DFT results

According to SevenNet-0 (machine-learned potential), VP2O7 (P21) (-1.2% biaxial strain in the (100) plane) has an energy difference ΔE with respect to the unstrained lattice of 1.365 meV per atom and a half-trace of the in-plane stress tensor (compression negative) of -1.403 GPa.
According to MACE-MPA-0 (machine-learned potential), Ga$_{2}$PAs (P$\bar{4}$m2) (-0.5% biaxial strain in the (100) plane) has an energy difference ΔE with respect to the unstrained lattice of 0.507 meV per atom and a half-trace of the in-plane stress tensor (compression negative) of -0.732 GPa.
At the LDA level, β-Si$_{3}$N$_{4}$ (P6$_{3}$/m) (-1.2% biaxial strain in the (0001) plane) shows an energy difference ΔE with respect to the unstrained lattice of 5.628 meV per atom and a half-trace of the in-plane stress tensor (compression negative) of -6.961 GPa.
At the r2SCAN+D3(BJ) level, RuO$_{4}$ (C2/c) (+0.8% uniaxial strain along [001]) shows an energy difference ΔE with respect to the unstrained lattice of -0.017 meV per atom and a uniaxial tensile stress (negative in compression) of 0.201 GPa.